First-principles data

dissociation of adsorbed CH₃OH into adsorbed CH₃O and H on CO-precovered Mo(110) (12.5 CO per nm²), slab area 1.12 × 10⁻¹⁴ cm² per cell; RPBE//rev-vdW-DF2; reverse activation barrier from the separately adsorbed products 1.20 eV; TS energy shift, covered minus clean surface, gas-referenced 1.60 eV
reaction H2* → 2 H* on Si-terminated Mo3Si(110) precovered with 17.7 H per nm², slab area 1.35 × 10⁻¹⁴ cm² per cell; rev-vdW-DF2 (remark: this method missed its lab check on clean surfaces' barriers; the layer rearranges into a higher form than its reference, and a lower one may exist; an adsorbed state may be short-lived; the search may have missed a lower arrangement of the layer); reverse activation barrier from the separately adsorbed products 0.34 eV
Si₂H₆(ads) → SiH₃SiH₂(ads) + H(ads) on Ir(211) at a F precoverage of 12.8 nm⁻², slab area 1.09 × 10⁻¹⁴ cm² per cell; r²SCAN+rVV10//rev-vdW-DF2 (remark: the same calculation in rev-vdW-DF2 missed its lab check on clean surfaces' barriers; the layer rearranges into a higher form than its reference, and a lower one may exist; an adsorbate has partly split; an adsorbed state may be short-lived; the barrier may be too low, as DFT didn't follow the whole path; an earlier saddle may be higher); reverse activation barrier from the separately adsorbed products 1.95 eV
H₂O* → OH* + H* on Rh(211) at an hfac precoverage of 1.7 nm⁻², 1.78 nm² cell, hfac: hexafluoroacetylacetonate; optB88-vdW//rev-vdW-DF2 (remark: the same calculation in rev-vdW-DF2 missed its lab check on clean surfaces' barriers; the layer has a lower arrangement that the search missed; counts from the reactant's rearranged layer; the search may have missed a lower arrangement of the layer); reverse activation barrier from the separately adsorbed products 1.19 eV
reaction Al(CH3)3* → Al(CH3)2* + CH3* on Al/Ni-terminated NiAl(110) precovered with 2.4 dmap per nm², 1.64 nm² cell, dmap: 1-dimethylamino-2-propoxide; RPBE//rev-vdW-DF2 (remark: the layer rearranges into a higher form than its reference, and a lower one may exist; the layer rearranges into a lower form than its reference; the layer has a lower arrangement that the search missed; the saddle has no imaginary mode on a rigid slab); reverse activation barrier from the separately adsorbed products 0.97 eV